{"compound": "Mg2Au5Ga", "space_group": "I4/mmm", "method": "DFT (r2SCAN)", "reflectivity (450 nm) [%]": 69, "reflectivity (550 nm) [%]": 75, "reflectivity (633 nm) [%]": 83, "reflectivity (650 nm) [%]": 83}
{"compound": "ThSnTe3", "space_group": "P21/m", "method": "r2SCAN+rVV10", "distance between the nearest tin and tellurium atoms [Å]": 2.99, "distance between the nearest thorium and tellurium atoms [Å]": 3.17}